We ran PBEsol ΔSCF on r²SCAN+rVV10 geometries on a surface Hf atom (bonded to 5 O, and to F of the adsorbate; 1.7 Å below the adsorbate-free surface's top heavy atom) beside reacted HF (split into F (on Hf) and H (on O)) on bare non-crystalline HfO2 (coverage = 0.84/nm2) (remark: its lab check passed, but had no case like this; one small patch, and a learned potential made the glass; its calibration, in a metal, may not carry over; other products may be lower; less sure for a transition metal in a compound) and found that its core-level Hf 4f7/2 binding energy (from the vacuum level of the adsorbate-free surface, calibrated to one measured line) is 21.75 eV. When a recoiling F atom in AlF3 (α-AlF3 structure, bonded to 2 Al, 176-atom cell at 0 K, kicked along [-0.74 -0.26 1 0.58], 97° from pointing at a bonded neighbour, on a line that passes 0.1 Å from the F atom 2.9 Å ahead, one trajectory after a recoil of 24.8 eV) is calculated with r²SCAN molecular dynamics, the potential energy over the perfect crystal's (at 339.97 fs) is 9.74 eV. When Al2O3/In0.5Ga0.5As(110) interface with a nearby arsenic vacancy (IF 1, upper (110) In0.5Ga0.5As face against Al2O3, depth 5.0 Å in In0.5Ga0.5As, NN: 2 Ga, 2 In) is calculated with HSE06 hybrid DFT (remark: one site in one model; one charge is only metastable; includes a wider rearrangement of the stack; not converged with the cell's size; this method missed its lab check), the transition level above valence band of In0.5Ga0.5As (-1/-2) is 1.08 eV, the transition level below conduction band of In0.5Ga0.5As (-1/-2) is -0.56 eV, the transition level above valence band of amorphous Al2O3 (-1/-2) is 5.14 eV, the transition level below conduction band of amorphous Al2O3 (-1/-2) is 0.30 eV, the transition level above valence band of In0.5Ga0.5As (-1/-3) is 0.98 eV and the transition level below conduction band of In0.5Ga0.5As (-1/-3) is -0.46 eV. When interstitial Cu at the Al core of the perfect 60° dislocation in AlAs in F-43m (Burgers vector 1/2⟨110⟩, line along ⟨110⟩, glide plane (111), core structure: glide set, with a 5/7 ring and a single period, one defect per 16.1 Å of line) is calculated with r2SCAN meta-GGA (remark: this method missed its lab check in Si; includes the potential of a charged line, which depends on the cell), the binding energy to the dislocation (positive if they attract, Fermi level 0.4 eV above the valence band) is 0.34 eV and the binding energy to the dislocation (positive if they attract, Fermi level 1.21 eV above the valence band) is 1.35 eV. When an F atom (bonded to Si of the surface; F-surface Si 1.61 Å) of reacted XeF2 (split into Xe (with no bond to the surface) and 2 × F (on Si)) on clean Si0.5Ge0.5(100)-p(2×2) with buckled dimers (coverage = 0.82/nm2) is calculated with PBEsol ΔSCF on r²SCAN+rVV10 geometries (remark: not checked against measurements; one random arrangement of the alloy; other products may be lower), the core-level F 1s binding-energy shift (relative to F bonded to Xe in gaseous XeF2) is -1.16 eV. When a short-circuited W(110)/Hf0.5Zr0.5O2(001)/W(110) capacitor with a polar Pca2_1 film (8 cation planes thick, ordered alloy, bcc W strained to fit the film, abrupt single-domain model, polarization counted from cubic fluorite, with 1/2 O removed and 1/2 F added for each outermost cation at its top interface, at the top electrode) is calculated with PBEsol with a finer k-mesh on r²SCAN+rVV10 geometries (remark: the same calculation in r2SCAN+rVV10 missed its lab check; includes any change in the interface's bonding), the change in the electron barrier on polarization switching (pointing away from the electrode minus toward it) is -0.51 eV. When a nitrogen dangling bond with three Ga neighbours plus an added F atom, near the interface of an Al2SiO5 on GaN(0001) stack (N-face GaN(000-1)/Al2SiO5, interface no. 2, 1.2 Å on the GaN side) is calculated with r2SCAN meta-GGA (remark: one site in one model; a metastable level in HSE06; a lower structure may be missing; the passivant doesn't stay bonded at the defect; the defect moves or rebonds away from this site; the carrier is trapped on other atoms nearby; its depth differs with its charge; the same calculation in HSE06 missed its lab check), the transition level above valence band of GaN (+1/-1) is 0.09 eV. We ran r²SCAN+rVV10 on the band of the antisymmetric deformation of GeH3 bonded to Ge (2 modes per cell) at the reacting site after the step Ge2H6(g) → Ge2H5* + H* (at the two atoms of one dimer (bare Si and bare Ge)) on otherwise H-covered Si(001)-2×1 (2.4 nm² cell) (remark: the product may have lower forms) and found that its harmonic wavenumber of the band's lowest mode is 877 cm-1 and its harmonic wavenumber of the band's highest mode is 883 cm-1. We ran r2SCAN meta-GGA on a V_O–2F complex near the HfSiO4/Si(001) interface (in amorphous HfSiO4, 0.4 Å from interface 1, where the upper (001) face of Si meets HfSiO4) (remark: one site in one model; not checked against measurements) and found that its binding energy (positive if bound) relative to 2 separate atoms of interstitial F 6.8 Å into the amorphous HfSiO4 (Fermi level at the VBM of Si) is 1.15 eV, its binding energy (positive if bound) relative to 2 separate atoms of interstitial F 6.8 Å into the amorphous HfSiO4 (Fermi level at mid-gap of Si) is 0.39 eV and its binding energy (positive if bound) relative to 2 separate atoms of interstitial F 6.8 Å into the amorphous HfSiO4 (Fermi level at the CBM of Si) is -0.37 eV. We ran r²SCAN+rVV10 on HfO2:(Si,Ti) in the polar Pca2₁ phase, on 6.25% and 6.25% of cation sites respectively (fully relaxed, single Hf28Si2Ti2O64 SQS) (remark: not checked against measurements; the polar phase is strongly distorted) and found that its lattice constant a is 5.300 Å, its lattice constant b is 4.967 Å and its lattice constant c is 5.022 Å. We ran collision-limit rate theory on PW6B95-D3(BJ)//ωB97X-D3(BJ) on the homogeneous gas-phase protolytic reaction between ScBr2Cl and HCl producing ScBrCl2 and HBr (remark: the same calculation in ωB97M-V missed its lab check on rates; no saddle was found, and the real rate may be far lower) and found that its log10 of an upper bound on the rate constant in cm³ molecule⁻¹ s⁻¹ (100 °C, high-pressure limit) is -9.8, its log10 of an upper bound on the rate constant in cm³ molecule⁻¹ s⁻¹ (200 °C, high-pressure limit) is -9.7, its log10 of an upper bound on the rate constant in cm³ molecule⁻¹ s⁻¹ (300 °C, high-pressure limit) is -9.7 and its log10 of an upper bound on the rate constant in cm³ molecule⁻¹ s⁻¹ (400 °C, high-pressure limit) is -9.6. We ran r²SCAN-D4//ωB97X-D3(BJ) on the protonolysis reaction TiI4 + CH3C(O)OH → Ti(CH3C(O)O)I3 + HI in the gas phase (remark: the same calculation in ωB97M-V missed its lab check on transition metals' reaction enthalpies) and found that its reaction enthalpy at 298 K is -2.7 kJ/mol.